First-principles data

Q: What does r2SCAN+U give for LiEuUF8 (space group I-4)?
A: The ρ × λ (worst axis) is 321 ×10⁻¹⁶ Ω m² and the transport spin polarization P$_{t}$ is 100 %.

Task: estimate the r2SCAN result for orthorhombic Ti-Rh compound TiRh (space group Cmmm).
Answer: ρ × λ (worst axis) 9.41 ×10⁻¹⁶ Ω m²

Q: What does r2SCAN give for CeNi2Sb2 (space group P4/nmm)?
A: The ρ × λ (worst axis) is 36.0 ×10⁻¹⁶ Ω m².

Q: What does r2SCAN give for hexagonal Nb$_{4}$C$_{2}$SbS (space group P$\bar{6}$m2)?
A: The ρ × λ (worst axis) is 16.5 ×10⁻¹⁶ Ω m².

Task: estimate the r2SCAN result for rhombohedral Li-Pb compound Li$_{8}$Pb$_{3}$ (space group R$\bar{3}$m).
Answer: ρ × λ (worst axis) 49.9 ×10⁻¹⁶ Ω m²

Q: What does r2SCAN give for tetragonal La-Ag-In compound LaAgIn$_{3}$ (space group I4mm)?
A: The ρ × λ (worst axis) is 73.5 ×10⁻¹⁶ Ω m².

Q: What does r2SCAN give for monoclinic La-Pd-Zn compound LaPd$_{9}$Zn$_{3}$ (space group C2/m)?
A: The ρ × λ (worst axis) is 23.8 ×10⁻¹⁶ Ω m².

Task: estimate the r2SCAN result for trigonal barium indium titanium oxide Ba$_{3}$InTi$_{2}$O$_{9}$ (space group P$\bar{3}$m1).
Answer: ρ × λ (worst axis) 86.7 ×10⁻¹⁶ Ω m² and transport spin polarization P$_{t}$ -100 %

Task: estimate the r2SCAN+U result for rhombohedral europium molybdenum fluoride EuMoF$_{6}$ (space group R$\bar{3}$).
Answer: ρ × λ (worst axis) 256 ×10⁻¹⁶ Ω m² and transport spin polarization P$_{t}$ 100 %

Task: estimate the r2SCAN result for Sr2Rh3IrGe4 (space group P-4m2).
Answer: ρ × λ (worst axis) 25.2 ×10⁻¹⁶ Ω m²

Task: estimate the r2SCAN result for orthorhombic Sr-Pd-Zn compound Sr$_{3}$Pd$_{3}$Zn$_{2}$ (space group Cmcm).
Answer: ρ × λ (worst axis) 40.6 ×10⁻¹⁶ Ω m²

Task: estimate the r2SCAN result for tetragonal Cr-Ni-Rh compound CrNi$_{2}$Rh (space group P4/mmm).
Answer: ρ × λ (worst axis) 7.37 ×10⁻¹⁶ Ω m² and transport spin polarization P$_{t}$ 62 %

Q: What does r2SCAN give for orthorhombic Hf-Ir-Sn compound Hf$_{2}$Ir$_{5}$Sn (space group Pbam)?
A: The ρ × λ (worst axis) is 51.3 ×10⁻¹⁶ Ω m².

Task: estimate the r2SCAN result for Ba2Au4Ga3Bi (space group P-4m2).
Answer: ρ × λ (worst axis) 45.9 ×10⁻¹⁶ Ω m²

Q: What does r2SCAN give for monoclinic Y$_{6}$SbS$_{5}$ (space group C2/m)?
A: The ρ × λ (worst axis) is 23.8 ×10⁻¹⁶ Ω m².

Q: What does r2SCAN give for monoclinic Cu$_{2}$GaSe$_{2}$S (space group Cc)?
A: The ρ × λ (worst axis) is 32.9 ×10⁻¹⁶ Ω m².

Task: estimate the r2SCAN result for La3Pt2Al4 (space group C2/m).
Answer: ρ × λ (worst axis) 36.9 ×10⁻¹⁶ Ω m²

Task: estimate the r2SCAN result for orthorhombic Pt-Zn-Sn compound Pt$_{5}$Zn$_{2}$Sn (space group Pbam).
Answer: ρ × λ (worst axis) 38.2 ×10⁻¹⁶ Ω m²

Q: What does r2SCAN+rVV10 give for BaAu3Bi (space group C2/m)?
A: The ρ × λ (worst axis) is 87.7 ×10⁻¹⁶ Ω m².

Q: What does r2SCAN give for Ca3Ni2Zn4 (space group C2/m)?
A: The ρ × λ (worst axis) is 16.7 ×10⁻¹⁶ Ω m².

Task: estimate the r2SCAN result for tetragonal Ti-Nb-Pd compound Ti$_{4}$NbPd$_{3}$ (space group P4/mmm).
Answer: ρ × λ (worst axis) 27.8 ×10⁻¹⁶ Ω m²

Task: estimate the r2SCAN result for trigonal vanadium chromium gallium nitride V$_{3}$CrGa$_{2}$N$_{2}$ (space group P3m1).
Answer: ρ × λ (worst axis) 106 ×10⁻¹⁶ Ω m²

Q: What does r2SCAN give for Er2Rh3Ge (space group R-3m)?
A: The ρ × λ (worst axis) is 20.9 ×10⁻¹⁶ Ω m².

Q: What does r2SCAN give for Y2CuAl2 (space group C2/m)?
A: The ρ × λ (worst axis) is 36.0 ×10⁻¹⁶ Ω m².